DFT results

Q: What does rVV10 give for a 2D sheet of InSbSSe2 (P3m1) (3-layer) (remark: doubtful: the gap is so narrow that the bands may be crossed or inverted)?
A: The calculated E_gap is 0.1 eV.

Q: What does DFT-PBEsol give for Zr4C2SbS (P-6m2)?
A: The compression modulus is 162 GPa.